Calculated properties

glassy InGaZnO4, O atom (bonded to 2 In, 1 Ga and 1 Zn; 3.51 Å from the defect) at interstitial H (charge -1; as a hydroxyl; nearest metals Ga at 2.6 Å, Zn at 2.6 Å, Zn at 2.8 Å, In at 2.9 Å and In at 3.1 Å) | r²SCAN (remark: such values missed their lab check; a learned potential made the glass; metals trap two of the electrons, and in HSE06 such forms are almost never as stable as charge +1) | quadrupole coupling C_Q of ¹⁷O: -1.82 MHz | field-gradient asymmetry η: 0.77